W-doped rutile TiO₂ (2 W on Ti sites and 1 Ti vacancy per 16 formula units), lowest arrangement found, stress-free, space group Fmmm, the ideal rutile cell's axes a ≤ b, single domain at 0 K and fixed strain by DFT (LDA) (remark: the same calculation in r2SCAN+rVV10 missed its lab check; functionals disagree on whether it's polar; undoped rutile TiO2 comes out much too soft) -> minimum eigenvalue of the total (electronic + ionic) dielectric tensor 141, intermediate principal component of the diagonalized static dielectric tensor 159, largest principal static dielectric constant 288
perovskite cell of 8 SrTiO₃ units with co-substitution of 4 Sr by Nd and 4 Ti by Al, one quasi-random cell, stress-free, space group Cc, pseudocubic axes a ≤ b ≤ c, single domain at 0 K and fixed strain by DFT (LDA) (remark: the same calculation in r2SCAN+rVV10 missed its lab check; omits the quantum motion that keeps real SrTiO3 non-polar) -> minimum eigenvalue of the total (electronic + ionic) dielectric tensor 33.4, intermediate principal component of the diagonalized static dielectric tensor 36.6, largest principal static dielectric constant 47.1